| Formula | Space group | System | Theory | Remark | Result |
|---|---|---|---|---|---|
| protolysis Si(CH3)3(N(CH3)2) + HBr → SiBr(CH3)3 + HN(CH3)2 (gas phase) | - | - | ωB97M-V//ωB97X-D3(BJ) | - | ΔrH(298 K) -51.0 kJ mol⁻¹; reaction Gibbs free energy (T = 100 °C, p = 1 bar) -56.9 kJ mol⁻¹; reaction Gibbs free energy (T = 200 °C, p = 1 bar) -58.8 kJ mol⁻¹; reaction Gibbs free energy (T = 300 °C, p = 1 bar) -60.6 kJ mol⁻¹; reaction Gibbs free energy (T = 400 °C, p = 1 bar) -62.3 kJ mol⁻¹ |
| diamond (C) | - | substitutional W dopant (W_C), total spin moment of 1 μB in the +1 charge state and 2 μB in the 0 charge state | DD-r2SCAN | - | transition level ε(+/0) measured from the VBM 1.28 eV; donor ionization energy (+/0) 4.31 eV |
| NiSi2 | Fm-3m | C1 (fluorite) structure, fully relaxed tensile deformation in the [100] direction | r²SCAN | - | dilatation at 1% applied strain in tension 0.2 %; dilatation at 2.5% applied strain in tension 0.5 %; dilatation at 5% applied strain in tension 1.0 %; dilatation at 7.5% applied strain in tension 1.7 %; dilatation at 10% applied strain in tension 2.6 %; dilatation at 12.5% applied strain in tension 3.5 % |
| hydrogen-terminated 4H-SiC(000-1) with one C-H bond per top-layer C atom | - | etch step (*Si)3CH + NF2(g) → (*Si)3C• + NHF2(g) (NF2• taking H), cell area 0.98 nm² | transition-state theory on HSE06-D3(BJ)//r2SCAN+rVV10 | this method missed its lab check on barriers; its electronic state is in doubt; on the hexagonally stacked one of this polytype's two terraces; semilocal DFT tends to lower or remove radicals' barriers; the products lie above the transition state | decadic logarithm of the barrier-crossing rate constant in s⁻¹ from the adsorbed state at 25 °C -2.1 |
| MgZn7Se8 | F-43m | Hf on Mg's site, an ordered alloy | HSE06 | a further charge may be stable | upper limit of the stable charge-state range 2 e; lower limit of the stable charge states 0.00 e |
| amorphous In-Ga-Zn oxide (In:Ga:Zn = 1:1:4) | - | O atom (of a hydroxyl; neighbours Ga at 1.92 Å (which has 5 O), Zn at 2.00 Å (4 O), In at 2.35 Å (6 O); H at 1.008 Å; 1.01 Å from the defect) at interstitial H (charge +1; as a hydroxyl; nearest metals Zn at 2.4 Å, Ga at 2.4 Å, Zn at 2.6 Å, In at 2.7 Å and Ga at 2.8 Å) | HSE06 on r2SCAN geometries | such values missed their lab check; a learned potential made the glass; includes a lasting rearrangement of the glass; the sign means little, as η is near 1 | ¹⁷O quadrupole coupling constant (C_Q) 4.03 MHz; η (EFG) 0.98 |
| rutile GeO2 | P42/mnm | substitutional Au impurity at the Ge site (Au_Ge), charge -1, spin 1, about D2h symmetry, nucleus: Ge with 6 O at 1.82 to 1.94 Å, 2.92 Å from the atom with the most spin, mean of 2 alike | PBEsol on HSE06 geometries | the isotropic part lacks core polarization | isotropic ⁷³Ge hyperfine constant 3.64 MHz; ⁷³Ge anisotropic hf coupling A_aniso (A∥ = A_iso + 2A_aniso) -0.14 MHz |
| hydroxylated monoclinic HfO2(-111), with 2.3 terminal OH, 2.3 bridging OH and 2.3 H2O per nm² | - | F atom (bonded to Mo, and to Hf of the surface; accepting an H bond from O; F-Mo 2.01 Å, F-surface Hf 2.40 Å) of intact adsorbed MoF6, coverage 0.76 per nm² | HSE06 ΔSCF on r2SCAN+rVV10 geometries | not checked against measurements; a bond of the surface opens | EB(F 1s) − EB(F 1s, F bonded to Mo in MoF6 gas) -3.13 eV |
| bare Ir(111) slab | - | Cl atom (bonded to Ir of the surface; one of 4 alike) of intact adsorbed SnCl4, surface coverage 0.98 nm⁻² | r2SCAN ΔSCF on r2SCAN+rVV10 geometries | its lab check passed, but had no case like this; partly dissociated, with a bond stretched by over 18%; at best metastable, as a reacted form is lower | Cl 2p3/2 core-level binding energy (CLBE, Fermi-level reference, aligned to one measured peak) 197.47 eV |
| (V_O + S) complex near the SiO2/Si0.75Ge0.25(001) interface with Si0.75Ge0.25 coherently strained to Si | - | d_int = 0.3 Å (in Si0.75Ge0.25, from interface #1) | HSE06 | one site in one model; not checked against measurements | energy released on binding a free S atom, with the defect in charge state 0 both before and after 4.69 eV; binding energy relative to an isolated S atom (positive if bound) with the Fermi level at the valence band maximum of Si0.75Ge0.25 4.69 eV; energy released on binding a free S atom with the Fermi level in the middle of the Si0.75Ge0.25 band gap 4.69 eV; sulfur binding energy referenced to the isolated atom in the n-type limit (Fermi energy at the CBM of Si0.75Ge0.25, positive if favorable) 4.69 eV |
| ordered inverse spinel SnZn2O4 | P4122 | substitutional Na impurity at the Sn site (Na_Sn) | r2SCAN with HSE06 band edges | an unsure finite-size correction; the host's gap may be too narrow; the carriers probably lie mostly on the host's atoms | transition level ε(2−/3−) measured from the VBM 2.26 eV; transition level ε(2−/3−) measured down from the CBM 1.01 eV |
| P42/nmc-phase Hf0.75Zr0.25O2 whose cation sites are 6.25% Gd and whose O sites are 1.56% vacant, the vacancies compensating the dopant | - | zero external stress, random alloy modelled by one Hf23Zr7Gd2O63 SQS | HSE06 | not checked against measurements | min(apc, bpc, cpc) 5.086 Å; length of the middle pseudocubic axis 5.099 Å; length of the longest pseudocubic cell edge 5.180 Å |
| monoclinic ZrO2 | P21/c | Ta–C complex (Ta_Zr–C_O), charge -1, on the O site with 4 Zr at 2.15 to 2.27 Å, atom: C with 1 Ta at 1.98 Å and 3 Zr at 2.18 to 2.24 Å, part of the defect | r2SCAN ΔSCF | such values missed their lab check | initial-state contribution to the C 1s core-level shift relative to interstitial C in charge state +4 -9.86 eV |
| an O vacancy near the interface of HfO2/SiO2 on Si(110) | - | 0.1 Å into the amorphous HfO2 from interface 2, the first interface of SiO2 with HfO2, at a site bonded to 2 Hf + 1 Si | TASK | one site in one model; the same calculation in HSE06 missed its lab check | ε(+1/0) − E_VBM, Si 0.55 eV |
| bixbyite Sc2O3 | - | Mg–F complex (Mg_Sc–F_O), ground-state structure at each charge state q | r²SCAN | not checked against measurements | lowest principal elastic dipole moment at charge 0 (positive sign: defect expands the lattice) -2.3 eV; second-largest principal component of the elastic dipole tensor for charge state 0 (positive if the defect expands the lattice) -1.1 eV; largest principal value of the elastic dipole tensor in charge state 0 (positive for lattice expansion) -0.7 eV |
| atomic I adsorbed on Ni/Si-terminated NiSi(111) precovered with 1.9 Me-amd per nm² | - | 1.54 nm² cell, Me-amd: N,N'-dimethylacetamidinate | rev-vdW-DF2 | this method missed its lab check on clean surfaces; the layer rearranges into a higher form than its reference, and a lower one may exist; the search may have missed a lower arrangement of the layer; the clean surface's cell may differ in width | adsorption energy relative to that on the clean surface (positive = destabilized) -0.01 eV |